First-principles data

compound & space group & case & theory & average outward displacement of the defect's nearest neighbors [angstrom] & largest displacement magnitude among host-lattice atoms [angstrom] \\
\hline
TaW$_4$S$_9$Te & R3m & neutral S vacancy (VS) (site 6 of 9), 45-atom cell & r2SCAN+rVV10 & 0.182 & 0.440 \\
Pt$_2$AgTe$_3$ & P$\bar{3}$m1 & neutral Te vacancy (VTe), 36-atom cell & r2SCAN & 0.017 & 0.178 \\